{"formula": "P6₃/mmc C (0001)/I4/mmm Ba₂HfS₄ (001) junction", "xc": "r2SCAN+rVV10", "shortest interfacial contact distance [angstrom]": 3.33, "potential step due to the interface dipole [eV]": -0.256}
{"formula": "P3̄m1 TiSe₂ (0001)/R3̄m LaSb₅O₁₂ (101̄1) junction", "xc": "r2SCAN+rVV10", "shortest interfacial contact distance [angstrom]": 1.74, "potential step due to the interface dipole [eV]": -1.37}